First-principles data

free-standing cubic (P-43m) ZrO2(111) slab with 5 cation layers, at -1.5% biaxial strain, bare, held to its symmetry | r²SCAN+rVV10 (remark: not checked against measurements; keeps its phase only while its symmetry is held) | interlayer separation Δz between cation planes 1 and 2 (plane 1 at the positive polar surface) 2.951 Å | interlayer separation Δz between cation planes 2 and 3 (plane 1 at the positive polar surface) 3.001 Å | interlayer separation Δz between cation planes 3 and 4 (plane 1 at the positive polar surface) 3.004 Å | interlayer separation Δz between cation planes 4 and 5 (plane 1 at the positive polar surface) 2.950 Å
slab model of the orthorhombic Pca21 HfO2 (010) surface (free-standing, 6 cation layers), bulk P ∥ c, 1×2 cell, adsorbate-free | r²SCAN+rVV10 (remark: not checked against measurements) | vertical distance from cation layer 1 to cation layer 2, counted from the surface and averaged over the upper and lower faces 2.250 Å | vertical distance from cation layer 2 to cation layer 3, counted from the surface and averaged over the upper and lower faces 2.693 Å | vertical distance from cation layer 3 to cation layer 4, counted from the surface and averaged over the upper and lower faces 2.314 Å
slab model of the orthorhombic Pca21 Hf0.5Zr0.5O2 (011) surface (free-standing, 8 cation layers), polar direction c, Hf/Zr/Hf/Zr plane sequence, each surface loses 3 O and gains as many NH per 37 Å² cell | r²SCAN+rVV10 (remark: not checked against measurements; it may have no barrier to the lower form; only metastable) | interlayer separation Δz between cation planes 1 and 2 (plane 1 at the positive polar surface) 1.503 Å | interlayer separation Δz between cation planes 2 and 3 (plane 1 at the positive polar surface) 1.881 Å | interlayer separation Δz between cation planes 3 and 4 (plane 1 at the positive polar surface) 1.866 Å | interlayer separation Δz between cation planes 4 and 5 (plane 1 at the positive polar surface) 1.773 Å | interlayer separation Δz between cation planes 5 and 6 (plane 1 at the positive polar surface) 1.739 Å | interlayer separation Δz between cation planes 6 and 7 (plane 1 at the positive polar surface) 1.894 Å